DFT results

Sc₆ZnSe₅ [C2/m, No. 12], neutral vacancy on the Sc sublattice (site 2 of 2), 36-atom simulation cell by DFT-PBEsol => density of states N(E) averaged over approximately EF ± 0.4 eV 0.450 states/eV per atom
PdFeTe₂(112̄0) surface [P3̄m1, No. 164], 8.0 Å thick layer by DFT-PBEsol => calculated band gap 0.00 eV
Hf₆FeSe₂ [P31m, No. 157], neutral vacancy on the Hf sublattice (14-fold site), 27-atom simulation cell by DFT-HSE06 => density of states N(E) averaged over approximately EF ± 0.4 eV 0.466 states/eV per atom
Hf₃ZrCN₂ [R3m, No. 160] by DFT-r2SCAN => density of states N(E) averaged over approximately EF ± 0.4 eV 0.456 states/eV per atom
Mn2IrSi [F-43m], (110) surface, 6.1 Å film by DFT-HSE06 (remark: doubtful) => WF 4.65 eV
Ti₂NbCo, slab model of the (110) surface, thickness ≈ 8 Å, indices referred to the ordered cell, Fe substituted for the outermost Co by BEEF-vdW => density of states N(E) averaged over approximately EF ± 0.2 eV 0.991 states/eV per atom
Li₃Ag₂Cu [Amm2, No. 38] by DFT-PBEsol (remark: doubtful: the cell and its end members may not have kept one structure) => alloy formation enthalpy from the Amm2 parent compounds Ag₅Cu and Li₅Cu -136.7 meV atom⁻¹
Zr6GaBi [Pm-3], Sc substituting for Zr, 1 in 24 by DFT-r2SCAN => density of states N(E) averaged over approximately EF ± 0.4 eV 1.123 states/eV per atom
Ba₂SrAu [P4/mmm, No. 123], neutral interstitial Au, 32-atom simulation cell by DFT-r2SCAN => max. displacement of host atoms 0.138 Å
Ni₆AuZn₅ [P2/m, No. 10] by optB86b-vdW => density of states N(E) averaged over approximately EF ± 0.4 eV 0.441 states/eV per atom
MgHg2Te3 [P3m1], neutral Mg vacancy (site 1 of 2), 48-atom cell, from the pure elements by DFT-PBEsol => formation energy E_f 3.14 eV
Ta₂Mn [I4/mmm, No. 139] by r2SCAN+rVV10 => mean atomic volume 15.4 A^3/atom
Pd2Sn [P-62m], (10-10) surface, 6.4 Å film by DFT-r2SCAN => surface energy γ 1.31 J/m2
Mg₄Zn₄S₇Se [Pm, No. 6], neutral vacancy on the Zn sublattice (site 4 of 4), 32-atom simulation cell by DFT-HSE06 => average outward displacement of the defect's nearest neighbors 0.208 Å, max. displacement of host atoms 0.330 Å
CdZn₂STeSe [I2₁2₁2₁, No. 24] by PET-OMat-S (machine-learned potential) => incompressibility 54 GPa
Hf₃S₃Se₂Te [P3m1, No. 156], substitutional Bi impurity at the Te site, 1 of 4 replaced by r2SCAN+D3(BJ) => substitution energy 1.53 eV
chalcopyrite AgAlTe₂, substitutional Ta impurity at the Al site, 1 of 8 replaced by r2SCAN+D3(BJ)-ATM => total magnetization of the cell 2 Bohr magnetons, maximum site-projected spin moment 1.283 Bohr magnetons
V₈Ru [I4/mmm, No. 139] by r2SCAN+SOC => calculated band gap 0.00 eV
Zr₂Ta₃Si₄(0 1 0) surface [P2₁/c, No. 14], 6.8 Å thick layer by vdW-DF3-opt1 => density of states N(E) averaged over approximately EF ± 0.2 eV 0.725 states/eV per atom
Mg4NiO5 [C2/m], (100) surface, 4.3 Å film by vdW-DF2 (remark: doubtful: it includes the strain energy of another functional's geometry) => surface energy γ 3.14 J/m2
Ta2V3Mo [R-3m] by r2SCAN+SOC => density of states N(E) averaged over approximately EF ± 0.4 eV 0.682 states/eV per atom, alloy formation enthalpy from the Fd3̄m parent compounds TaV₂ and TaMo₂ -93.87 meV atom⁻¹
Cs₂KIrF₆ [Fm3̄m, No. 225] by DFT-HSE06 => cell length a 9.178 Å, density 5.251 g/cm^3, average nearest-neighbor distance 2.318 Å, smallest interatomic separation 2.013 Å
LaAgCu [C2/m], (001) surface, 11.5 Å film by DFT-r2SCAN => surface energy γ 0.95 J/m2
Co₃Pt₄Ni₂, slab model of the (100) surface, thickness ≈ 8 Å, indices referred to the ordered cell, Pd substituted for the outermost Pt by DFT-r2SCAN => total magnetic moment per atom 1.04 μB per atom